DFT results

1. hydroxylated (101) surface of α-cristobalite SiO2 with 4.9 single silanol groups nm⁻², etch step (*O)SiF3 + HF(g) → *OH + SiF4(g) (HF breaking the last Si-O back bond; once the site has reacted with 2 HF), periodic surface cell, 1.63 nm² in area: ωB97M-V//r²SCAN+rVV10 (remark: not checked against measurements) adsorption energy before reaction (negative if bound) -0.62 eV, ΔE_r from isolated reactants to desorbed products -0.06 eV, E_rxn at the best site found, isolated reactants to isolated products -0.13 eV, reaction energy from the separated reactants to the adsorbed products, before desorption -0.37 eV, desorption energy (E_des) of the gas-phase product 0.31 eV